First-principles data

A neutral B vacancy in AlBN2 (space group Cm) (32-atom cell) was studied in rev-vdW-DF2, where its average outward displacement of the defect's nearest neighbors equals 0.234 angstrom and its greatest distance moved by any host atom equals 0.340 angstrom.
Within LDA, C_N (next to 1 Sc and 5 Ti) in orthorhombic ScTi₃N₄ (space group Cmmm, #65) (25% C) is found to have an average DOS within approximately ±0.4 eV of the Fermi level of 0.311 states/eV per atom.
A two-dimensional structure of monoclinic WMoS₂Te₂ (space group Pm, #6) (1 layer) was studied in PBE+D3(BJ), where its formation energy from the elements equals -0.38 eV/atom.
Within PBE+D3(BJ), a two-dimensional structure of monoclinic Bi₄Sb₂Te₉ (space group Cm, #8) (2 layers) is found to have a mean nearest-neighbour distance of 3.058 angstrom, a thickness between the outermost atoms of 17.70 angstrom and an average spacing between neighboring layers of 10.14 angstrom.